Formula, Case, Method, Remark, Result
"polar orthorhombic (space group No. 29) Hf0.5Zr0.5O2 with Sc on 6.25% of cation sites, compensating V_O on 1.56% and uncompensated V_O on 3.12% of O sites", "stress-free, one quasi-random Hf15Zr15Sc2O61 cell, single domain, axis 1 the long one and 3 along the polarization as counted from fluorite", LDA, not checked against measurements, stiffness coefficient C11 384 GPa; stiffness coefficient C22 377 GPa; stiffness coefficient C33 360 GPa; stiffness coefficient C23 131 GPa; stiffness coefficient C13 129 GPa; stiffness coefficient C12 162 GPa
"reaction between surface-bound TaNBr4 and one hydrogen adatom to give TaNBr3 and HBr, both adsorbed, on the N-terminated (10-11) face of epsilon-phase TaN", -, rev-vdW-DF2, "this method missed its lab check; close to its periodic image, so may depend on the cell's size; the barrier may be far too high, as the path may not begin at the reactant's lowest pose; only an estimate, as no saddle converged", E_a relative to separately adsorbed reactants 3.34 eV